Li2NbBiO6 [R3] by PBEsol => bulk modulus 70 GPa
zinc blende ZnS [F-43m], +3.6% shear, axes [001] and [110] by HSE06@PBE => calculated smallest direct gap 3.280 eV [experimental value: unstrained ZnS (zincblende, F-43m): band gap = 3.8 eV (direct)]